TASK run on a Ga dangling bond (backed by three As) with Si in place of the Ga near the interface of Al2O3 on In0.5Ga0.5As(110), 0.8 Å into the In0.5Ga0.5As from interface 2, the lower (110) face of In0.5Ga0.5As against Al2O3 (remark: one site in one model; the same calculation in HSE06 missed its lab check) finished: (+1/0) charge transition level above the VBM of In₀.₅Ga₀.₅As = 0.51 eV